Calculated properties

With DD-r2SCAN, we obtain for interstitial Na in alpha-quartz SiO2 (P3221) (net spin 0 μB at charge +1 and 1 μB at charge 0) (remark: one charge is never the lowest (negative U); one vibration describes it poorly; from an extrapolated curve; such values missed their lab check) a Huang–Rhys factor in charge state 0, starting from the geometry of charge state +1 of 110.